Calculated properties

crystal & symmetry & system & method & remark & result & observed \\
\hline
Hg$_{5}$CdS$_{3}$Se$_{3}$ & #156 & - & DFT-r2SCAN & - & ΔE$_{f}$ -0.30 eV per atom & - \\
CuV$_{3}$O$_{8}$ & #12 & +0.5% biaxial strain in the (010) plane & DFT-HSE06 & doubtful: the result may have an error that comes from the set-up or the analysis & net magnetic moment μ 0.00 Bohr magnetons per atom & - \\
manganese sulfide & #119 & - & SCAN & - & CBM effective mass 1.66 m0 & - \\
NiB4 & R-3m & +1.6% biaxial strain in the (0001) plane, other dimensions held & DFT (LDA) & - & mean density of states in a window of roughly ±0.2 eV centred on E$_{F}$ 0.180 states/eV per atom; strain energy 6.105 meV per atom; mean in-plane stress (negative in compression) 8.420 GPa & - \\
La$_{2}$Y$_{2}$In$_{2}$O & #139 & - & HISS & - & calculated energy gap 0.00 eV & - \\
Mo$_{3}$Pd$_{5}$ & #25 & - & DFT-r2SCAN & - & cell length a 3.848 angstrom; lattice parameter b 5.549 angstrom; lattice parameter c 5.671 angstrom; density 11.24 g cm⁻³; avg. NN distance r$_{NN}$ 2.662 angstrom & - \\
B5N4Sb & Imm2 & - & PET-MAD-S 1.6 (machine-learned potential) & - & cell volume per atom 8.0 Å^3/atom & - \\
Fe$_{2}$PtCo$_{2}$Ni$_{2}$ & #12 & - & MACE-MPA-0 (machine-learned potential) & - & B$_{0}$ 197 GPa & - \\
MnHg$_{3}$Se$_{4}$ & #215 & - & DFT-PBEsol & - & stiffness matrix element C44 19.98 GPa; largest atomic spin magnetic moment 4.140 μB; MAE (positive for easy axis) 0.000 meV per atom; K$_{MCA}$ (> 0 for an easy axis) 0.000 MJ/m³; Voigt-Reuss-Hill Poisson ratio ν$_{VRH}$ 0.382; longitudinal wave velocity of the polycrystalline aggregate 3.112 km s⁻¹ & - \\
GeBiTe$_{3}$ & #148 & - & DFT (LDA) & doubtful: it includes the strain energy of another functional's geometry & ΔE$_{f}$ -0.10 eV per atom & - \\
Ag$_{8}$CuSn$_{3}$ & #156 & at 1 GPa & rVV10 & doubtful & mean density of states in a window of roughly ±0.4 eV centred on E$_{F}$ 0.368 states/eV per atom & - \\
TaW$_{4}$Cr$_{4}$ & #139 & +2% biaxial strain in the (001) plane, other dimensions held & DFT-HSE06 & - & calculated energy gap 0.00 eV & - \\
MgCdSe2 & Amm2 & +0.5% biaxial strain in the (100) plane & DFT-PBEsol & - & cell volume per atom 28.3 Å^3/atom & - \\
CoPtNi$_{2}$Al$_{4}$ & #99 & - & DFT-PBEsol & - & net magnetic moment μ 0.05 Bohr magnetons per atom & - \\
PtAuSb2 & P-3m1 & on the lattice of PtAuBi2 & WC & - & mean density of states in a window of roughly ±0.2 eV centred on E$_{F}$ 0.478 states/eV per atom; Fermi velocity averaged over the Fermi surface 6.070 10⁵ m/s & - \\
VMnFeGa & F-43m & +3.6% uniaxial strain along [111] & PET-OMat-S (machine-learned potential) & - & cell volume per atom 12.2 Å^3/atom & - \\
C7H4I2Se & P21/m & - & PBEsol+D3(BJ) & - & calculated energy gap 0.62 eV & - \\
RbLiHfF$_{6}$ & #149 & - & DFT-PBEsol & - & density 4.199 g cm⁻³; avg. NN distance r$_{NN}$ 2.090 angstrom; cell length a 5.403 angstrom; lattice parameter c 6.021 angstrom; average Hf-site bond length (6 nearest neighbors) 1.994 angstrom & - \\
EuFCl & #129 & +2% uniaxial strain along [001] & TASK & - & largest atomic spin magnetic moment 6.630 μB & - \\
Ni$_{2}$GeSi & #11 & -2% biaxial strain in the (001) plane & PET-OMAD-S (machine-learned potential) & - & strain energy 7.761 meV per atom; mean in-plane stress (negative in compression) -5.003 GPa & - \\
AuCu2Li & I-4m2 & - & N12-SX & - & calculated energy gap 0.00 eV & - \\
NaGaTe2 & Cccm & - & DFT-r2SCAN & doubtful & hole effective mass m$_{h}$* harmonically averaged over directions 0.819 m0 & - \\
CrCo2Ir2ZnGa2 & P4mm & - & DFT-HSE06 & - & calculated energy gap 0.00 eV & - \\
Ba$_{5}$Mg & #123 & - & DFT-r2SCAN & - & B$_{0}$ 9 GPa & - \\
In$_{3}$AlAs$_{4}$ & #8 & - & DFT-r2SCAN & - & cell volume per atom 27.0 Å^3/atom & - \\
PdAu2In & P3m1 & - & DFT-PBEsol & - & mean density of states in a window of roughly ±0.2 eV centred on E$_{F}$ 0.357 states/eV per atom; Fermi velocity averaged over the Fermi surface 7.522 10⁵ m/s & - \\
Ca$_{2}$Ru$_{2}$Zn & #71 & - & rev-vdW-DF2 & - & ΔE$_{f}$ -0.05 eV per atom & - \\
CsIF & #139 & - & DFT (LDA) & - & cell volume per atom 30.9 Å^3/atom & - \\
Ga5AlP3As3 & P3m1 & - & PET-OMAD-S (machine-learned potential) & - & wavenumber of the lowest-lying optical phonon at the Brillouin zone centre (negative if imaginary) 39.51 cm-1 & - \\
SnS2 & R-3m & on the lattice of SnSe2 & r2SCAN+D3(BJ) & - & B$_{0}$ 13 GPa & unstrained SnS2 (P-3m1): bulk modulus 27.9 GPa \\
MgMn$_{7}$S$_{4}$Se$_{4}$ & #156 & on the lattice of MgZn7S4Se4 & DFT-HSE06 & - & largest atomic spin magnetic moment 4.511 μB & - \\
PbMgS$_{2}$ & #122 & - & DFT-HSE06 & - & cell volume per atom 28.4 Å^3/atom & - \\